{"compound": "amorphous 2:3:1 indium-gallium-zinc oxide", "system": "Ga atom (bonded to 5 O; to 4 O without the defect; 3.88 Å from the defect) at an O vacancy holding one H (charge -1; as H on metal; the missing O was bonded to 1 In, 2 Ga and 1 Zn; nearest metals Zn at 1.5 Å, Ga at 1.8 Å, Ga at 2.1 Å, Zn at 2.6 Å and In at 3.6 Å)", "method": "r2SCAN", "remark": "not checked against measurements; a learned potential made the glass; metals trap two of the electrons, and in HSE06 such forms are almost never as stable as charge +1; without the cell's charged background, about 0.2 eV higher per unit of positive charge; with the core hole its sign may differ", "Ga 1s BE shift (initial state only) vs. mean Ga BE of the defect-free film [eV]": -0.09, "initial-state gallium 1s core-electron binding energy minus that of the same atom without the defect [eV]": -0.08}
{"compound": "amorphous InGaZnO4 generated with a cooling rate of 3 K/ps", "system": "Ga atom (bonded to 4 O; 3.06 Å from the defect) at interstitial H (charge -1; as a hydroxyl; nearest metals Zn at 2.5 Å, Ga at 2.7 Å, Ga at 2.8 Å, Zn at 2.8 Å and In at 2.9 Å)", "method": "r2SCAN", "remark": "not checked against measurements; a learned potential made the glass; metals trap two of the electrons, and in HSE06 such forms are almost never as stable as charge +1; without the cell's charged background, about 0.2 eV higher per unit of positive charge; with the core hole its sign may differ", "Ga 1s BE shift (initial state only) vs. mean Ga BE of the defect-free film [eV]": -0.46, "initial-state gallium 1s core-electron binding energy minus that of the same atom without the defect [eV]": -0.02}
{"compound": "amorphous 1:3:2 indium-gallium-zinc oxide", "system": "Ga atom (bonded to 4 O; 3.77 Å from the defect) at interstitial H (charge -1; as H on metal; nearest metals In at 1.8 Å, Zn at 2.0 Å, In at 2.8 Å, Ga at 2.9 Å and Zn at 3.2 Å)", "method": "r2SCAN", "remark": "not checked against measurements; a learned potential made the glass; usually not the lowest form at this charge; without the cell's charged background, about 0.2 eV higher per unit of positive charge; with the core hole its sign may differ", "Ga 1s BE shift (initial state only) vs. mean Ga BE of the defect-free film [eV]": 0.11, "initial-state gallium 1s core-electron binding energy minus that of the same atom without the defect [eV]": 0.01}
{"compound": "amorphous In-Ga-Zn oxide (In:Ga:Zn = 1:4:1)", "system": "Ga atom (bonded to 4 O; 3.28 Å from the defect) at an O vacancy (charge 0; the missing O was bonded to 1 In and 2 Ga; nearest metals In at 1.1 Å, Ga at 1.5 Å, Ga at 3.2 Å, Ga at 3.3 Å and Ga at 3.4 Å)", "method": "r2SCAN", "remark": "not checked against measurements; a learned potential made the glass; includes a lasting rearrangement of the glass; with the core hole its sign may differ", "Ga 1s BE shift (initial state only) vs. mean Ga BE of the defect-free film [eV]": 0.14, "initial-state gallium 1s core-electron binding energy minus that of the same atom without the defect [eV]": -0.15}
{"compound": "amorphous Ga2O3", "system": "Ga atom (bonded to 4 O; 3.19 Å from the defect) at an O vacancy (charge 0; the missing O was bonded to 3 Ga; nearest metals Ga at 1.4 Å, Ga at 1.5 Å, Ga at 2.3 Å, Ga at 3.2 Å and Ga at 3.6 Å)", "method": "r2SCAN", "remark": "not checked against measurements; a learned potential made the glass; with the core hole its sign may differ", "Ga 1s BE shift (initial state only) vs. mean Ga BE of the defect-free film [eV]": -0.09, "initial-state gallium 1s core-electron binding energy minus that of the same atom without the defect [eV]": 0.01}
{"compound": "amorphous 3:1:2 indium-gallium-zinc oxide", "system": "Ga atom (bonded to 5 O; 3.58 Å from the defect) at an O vacancy (charge 0; the missing O was bonded to 1 In, 1 Ga and 2 Zn; nearest metals In at 1.4 Å, Zn at 1.8 Å, Zn at 2.6 Å, Ga at 3.0 Å and Ga at 3.6 Å)", "method": "r2SCAN", "remark": "not checked against measurements; a learned potential made the glass; with the core hole its sign may differ", "Ga 1s BE shift (initial state only) vs. mean Ga BE of the defect-free film [eV]": -0.19, "initial-state gallium 1s core-electron binding energy minus that of the same atom without the defect [eV]": -0.11}
{"compound": "amorphous indium gallium oxide with an atomic In:Ga ratio of 1:1", "system": "Ga atom (bonded to 4 O; to 5 O without the defect; 2.43 Å from the defect) at interstitial H (charge -1; as a hydroxyl; nearest metals Ga at 2.4 Å, In at 2.6 Å, In at 2.7 Å, Ga at 2.8 Å and Ga at 2.9 Å)", "method": "r2SCAN", "remark": "not checked against measurements; a learned potential made the glass; the structure isn't a minimum in HSE06; metals trap two of the electrons, and in HSE06 such forms are almost never as stable as charge +1; includes a lasting rearrangement of the glass; without the cell's charged background, about 0.2 eV higher per unit of positive charge; with the core hole its sign may differ", "Ga 1s BE shift (initial state only) vs. mean Ga BE of the defect-free film [eV]": 0.24, "initial-state gallium 1s core-electron binding energy minus that of the same atom without the defect [eV]": 0.11}
{"compound": "amorphous Ga-Zn oxide (Ga:Zn = 2:1)", "system": "Ga atom (bonded to 4 O and 1 H; to 5 O without the defect; 1.83 Å from the defect) at an O vacancy holding two H (charge +2; as one H on metal and a hydroxyl; the missing O was bonded to 3 Ga; nearest metals Ga at 1.6 Å, Ga at 2.0 Å, Ga at 2.3 Å, Zn at 3.1 Å and Ga at 3.2 Å)", "method": "r2SCAN", "remark": "not checked against measurements; a learned potential made the glass; without the cell's charged background, about 0.2 eV higher per unit of positive charge; with the core hole its sign may differ", "Ga 1s BE shift (initial state only) vs. mean Ga BE of the defect-free film [eV]": 0.87, "initial-state gallium 1s core-electron binding energy minus that of the same atom without the defect [eV]": 0.57}
{"compound": "amorphous In-Ga-Zn oxide (In:Ga:Zn = 2:1:2)", "system": "Ga atom (bonded to 4 O; 2.93 Å from the defect) at interstitial H (charge -1; as a hydroxyl; nearest metals Zn at 2.5 Å, In at 2.7 Å, Ga at 2.7 Å, Ga at 2.9 Å and Ga at 3.0 Å)", "method": "r2SCAN", "remark": "not checked against measurements; a learned potential made the glass; it may ionize in a larger cell; metals trap two of the electrons, and in HSE06 such forms are almost never as stable as charge +1; includes a lasting rearrangement of the glass; without the cell's charged background, about 0.2 eV higher per unit of positive charge; with the core hole its sign may differ", "Ga 1s BE shift (initial state only) vs. mean Ga BE of the defect-free film [eV]": 0.14, "initial-state gallium 1s core-electron binding energy minus that of the same atom without the defect [eV]": 0.19}
{"compound": "amorphous 1:1:2 indium-gallium-zinc oxide", "system": "Ga atom (bonded to 4 O; 2.80 Å from the defect) at interstitial H (charge -1; as a hydroxyl; nearest metals Zn at 2.3 Å, Zn at 2.3 Å, Ga at 2.5 Å, Ga at 2.8 Å and In at 3.0 Å)", "method": "r2SCAN", "remark": "not checked against measurements; a learned potential made the glass; metals trap two of the electrons, and in HSE06 such forms are almost never as stable as charge +1; without the cell's charged background, about 0.2 eV higher per unit of positive charge; with the core hole its sign may differ", "Ga 1s BE shift (initial state only) vs. mean Ga BE of the defect-free film [eV]": -0.01, "initial-state gallium 1s core-electron binding energy minus that of the same atom without the defect [eV]": 0.06}
{"compound": "amorphous gallium zinc oxide with an atomic Ga:Zn ratio of 1:2", "system": "Ga atom (bonded to 4 O; 2.88 Å from the defect) at interstitial H (charge -1; as a hydroxyl; nearest metals Zn at 2.3 Å, Zn at 2.4 Å, Ga at 2.6 Å, Ga at 2.6 Å and Ga at 2.9 Å)", "method": "r2SCAN", "remark": "not checked against measurements; a learned potential made the glass; metals trap two of the electrons, and in HSE06 such forms are almost never as stable as charge +1; without the cell's charged background, about 0.2 eV higher per unit of positive charge; with the core hole its sign may differ", "Ga 1s BE shift (initial state only) vs. mean Ga BE of the defect-free film [eV]": 0.41, "initial-state gallium 1s core-electron binding energy minus that of the same atom without the defect [eV]": 0.21}
{"compound": "amorphous gallium zinc oxide with an atomic Ga:Zn ratio of 5:1", "system": "Ga atom (bonded to 5 O; 3.51 Å from the defect) at an O vacancy holding one H (charge +1; as H on metal; the missing O was bonded to 3 Ga; nearest metals Ga at 1.8 Å, Ga at 2.2 Å, Ga at 2.4 Å, Ga at 3.3 Å and Ga at 3.5 Å)", "method": "r2SCAN", "remark": "not checked against measurements; a learned potential made the glass; without the cell's charged background, about 0.2 eV higher per unit of positive charge; with the core hole its sign may differ", "Ga 1s BE shift (initial state only) vs. mean Ga BE of the defect-free film [eV]": 0.28, "initial-state gallium 1s core-electron binding energy minus that of the same atom without the defect [eV]": 0.17}
{"compound": "amorphous 3:1:1 indium-gallium-zinc oxide", "system": "Ga atom (neighbours O at 1.81, 1.85, 1.87 and 1.95 Å; nearest metal In at 2.96 Å), defect-free quenched configuration #4", "method": "r2SCAN", "remark": "not checked against measurements; a learned potential made the glass", "Ga 1s BE shift (initial state only) vs. mean Ga BE of the defect-free film [eV]": 0.52}
{"compound": "amorphous 1:2:1 indium-gallium-zinc oxide", "system": "Ga atom (bonded to 4 O; 3.74 Å from the defect) at interstitial H (charge -1; as a hydroxyl; nearest metals In at 2.6 Å, Ga at 2.6 Å, In at 2.6 Å, Ga at 2.9 Å and Ga at 3.3 Å)", "method": "r2SCAN", "remark": "not checked against measurements; a learned potential made the glass; metals trap two of the electrons, and in HSE06 such forms are almost never as stable as charge +1; includes a lasting rearrangement of the glass; without the cell's charged background, about 0.2 eV higher per unit of positive charge; with the core hole its sign may differ", "Ga 1s BE shift (initial state only) vs. mean Ga BE of the defect-free film [eV]": -0.06, "initial-state gallium 1s core-electron binding energy minus that of the same atom without the defect [eV]": 0.07}
{"compound": "amorphous 4:2:3 indium-gallium-zinc oxide", "system": "Ga atom (bonded to 4 O; 2.91 Å from the defect) at an O vacancy holding one H (charge +1; as H on metal; the missing O was bonded to 1 In, 1 Ga and 2 Zn; nearest metals Zn at 1.8 Å, Zn at 2.1 Å, In at 2.5 Å, Ga at 2.9 Å and Zn at 3.4 Å)", "method": "r2SCAN", "remark": "not checked against measurements; a learned potential made the glass; without the cell's charged background, about 0.2 eV higher per unit of positive charge; with the core hole its sign may differ", "Ga 1s BE shift (initial state only) vs. mean Ga BE of the defect-free film [eV]": 0.78, "initial-state gallium 1s core-electron binding energy minus that of the same atom without the defect [eV]": 0.25}
{"compound": "amorphous In-Ga oxide (In:Ga = 3:1)", "system": "Ga atom (neighbours O at 1.94, 1.95, 1.95 and 1.98 Å; H at 1.66 Å; nearest metal In at 2.96 Å; 1.66 Å from the defect) at an O vacancy holding two H (charge 0; as two H on metals; the missing O was bonded to 2 In and 2 Ga; nearest metals Ga at 2.1 Å, In at 2.1 Å, Ga at 2.2 Å, In at 2.5 Å and Ga at 3.3 Å)", "method": "r2SCAN", "remark": "not checked against measurements; a learned potential made the glass; with the core hole its sign may differ", "Ga 1s BE shift (initial state only) vs. mean Ga BE of the defect-free film [eV]": 0.02, "initial-state gallium 1s core-electron binding energy minus that of the same atom without the defect [eV]": 0.11}
{"compound": "amorphous 2:2:1 indium-gallium-zinc oxide", "system": "Ga atom (bonded to 5 O; 3.87 Å from the defect) at interstitial H (charge -1; as H on metal; nearest metals Zn at 1.6 Å, In at 1.9 Å, In at 3.0 Å, Zn at 3.3 Å and Zn at 3.3 Å)", "method": "r2SCAN", "remark": "not checked against measurements; a learned potential made the glass; usually not the lowest form at this charge; includes a lasting rearrangement of the glass; without the cell's charged background, about 0.2 eV higher per unit of positive charge; with the core hole its sign may differ", "Ga 1s BE shift (initial state only) vs. mean Ga BE of the defect-free film [eV]": -0.49, "initial-state gallium 1s core-electron binding energy minus that of the same atom without the defect [eV]": -0.13}
{"compound": "amorphous 4:1:1 indium-gallium-zinc oxide", "system": "Ga atom (bonded to 4 O; 3.94 Å from the defect) at an O vacancy holding one H (charge +1; as H on metal; the missing O was bonded to 1 In and 2 Ga; nearest metals Ga at 1.8 Å, In at 2.3 Å, Ga at 2.7 Å, In at 3.6 Å and In at 3.6 Å)", "method": "r2SCAN", "remark": "not checked against measurements; a learned potential made the glass; without the cell's charged background, about 0.2 eV higher per unit of positive charge; with the core hole its sign may differ", "Ga 1s BE shift (initial state only) vs. mean Ga BE of the defect-free film [eV]": 0.03, "initial-state gallium 1s core-electron binding energy minus that of the same atom without the defect [eV]": -0.04}
{"compound": "amorphous In-Ga oxide (In:Ga = 1:2)", "system": "Ga atom (bonded to 6 O; 2.85 Å from the defect) at interstitial H (charge +1; as a hydroxyl; nearest metals Ga at 2.3 Å, In at 2.5 Å, In at 2.5 Å, Ga at 2.7 Å and Ga at 2.9 Å)", "method": "r2SCAN", "remark": "not checked against measurements; a learned potential made the glass; without the cell's charged background, about 0.2 eV higher per unit of positive charge; with the core hole its sign may differ", "Ga 1s BE shift (initial state only) vs. mean Ga BE of the defect-free film [eV]": -0.30, "initial-state gallium 1s core-electron binding energy minus that of the same atom without the defect [eV]": 0.28}
{"compound": "amorphous indium gallium oxide with an atomic In:Ga ratio of 1:5", "system": "Ga atom (bonded to 5 O; 3.46 Å from the defect) at interstitial H (charge +1; as a hydroxyl; nearest metals Ga at 2.3 Å, Ga at 2.6 Å, Ga at 2.6 Å, Ga at 2.7 Å and Ga at 2.9 Å)", "method": "r2SCAN", "remark": "not checked against measurements; a learned potential made the glass; without the cell's charged background, about 0.2 eV higher per unit of positive charge; with the core hole its sign may differ", "Ga 1s BE shift (initial state only) vs. mean Ga BE of the defect-free film [eV]": 0.04, "initial-state gallium 1s core-electron binding energy minus that of the same atom without the defect [eV]": -0.01}
{"compound": "amorphous In-Ga-Zn oxide (In:Ga:Zn = 1:3:6)", "system": "Ga atom (bonded to 4 O; 2.91 Å from the defect) at an O vacancy holding two H (charge +2; as one H on metal and a hydroxyl; the missing O was bonded to 1 In, 1 Ga and 2 Zn; nearest metals Ga at 1.9 Å, Zn at 2.0 Å, Zn at 2.2 Å, In at 3.1 Å and Ga at 3.5 Å)", "method": "r2SCAN", "remark": "not checked against measurements; a learned potential made the glass; without the cell's charged background, about 0.2 eV higher per unit of positive charge; with the core hole its sign may differ", "Ga 1s BE shift (initial state only) vs. mean Ga BE of the defect-free film [eV]": -0.07, "initial-state gallium 1s core-electron binding energy minus that of the same atom without the defect [eV]": 0.11}
{"compound": "amorphous Ga-Zn oxide (Ga:Zn = 1:1)", "system": "Ga atom (bonded to 4 O; 3.73 Å from the defect) at an O vacancy holding one H (charge -1; as H on metal; the missing O was bonded to 2 Ga and 2 Zn; nearest metals Ga at 1.5 Å, Ga at 1.6 Å, Zn at 1.9 Å, Zn at 2.4 Å and Zn at 2.9 Å)", "method": "r2SCAN", "remark": "not checked against measurements; a learned potential made the glass; metals trap two of the electrons, and in HSE06 such forms are almost never as stable as charge +1; without the cell's charged background, about 0.2 eV higher per unit of positive charge; with the core hole its sign may differ", "Ga 1s BE shift (initial state only) vs. mean Ga BE of the defect-free film [eV]": -0.43, "initial-state gallium 1s core-electron binding energy minus that of the same atom without the defect [eV]": -0.12}